{"formula": "tetragonal ordered LiMg0.5Cd0.5Sb", "sg": "P-4m2", "xc": "DFT-PBEsol", "C13 [GPa]": 27.29, "C33 [GPa]": 66.96, "C44 [GPa]": 29.13, "Poisson's ratio (Voigt–Reuss–Hill average)": 0.244, "polycrystalline longitudinal sound velocity [km/s]": 4.059, "isotropic aggregate VS [km/s]": 2.363}
{"formula": "Ba2LaAcO4Br2", "sg": "Amm2", "xc": "DFT-PBEsol", "E_f [eV atom⁻¹]": -3.0}
{"formula": "SnGe4SiN8", "sg": "I-4", "xc": "DFT (LDA)", "remark": "doubtful: it includes the strain energy of another functional's geometry", "E_f [eV atom⁻¹]": -0.4}
{"formula": "Mn4Co8SnPb3", "sg": "Pm-3m", "case": "+1.6% uniaxial strain along [001]", "xc": "DFT-PBEsol", "density [g/cm^3]": 11.07, "⟨dNN⟩ [Å]": 2.574, "min. Co–1NN distance [Å]": 2.555, "distance from Co to its farthest first-shell neighbor [Å]": 3.084, "mean ε_trans [%]": -0.596}
{"formula": "tetragonal GeIrPd", "sg": "P4/nmm", "case": "(100) plane strained biaxially by +2%", "xc": "PET-OMAD-S (machine-learned potential)", "average volume per atom [Å^3/atom]": 16}
{"formula": "tetragonal Ag3Pt4W", "sg": "I4/mmm", "case": "keeping the WPt4Cu3 lattice", "xc": "HSE12s", "electronic density of states near the Fermi level (within about 0.2 eV) [states/eV per atom]": 0.306}
{"formula": "monoclinic N5Sb3", "sg": "C2/c", "xc": "DFT-r2SCAN", "calculated electronic band gap [eV]": 0.2}
{"formula": "tetragonal MoRu5Si4", "sg": "P4/mmm", "xc": "DFT-PBEsol", "bulk modulus [GPa]": 284}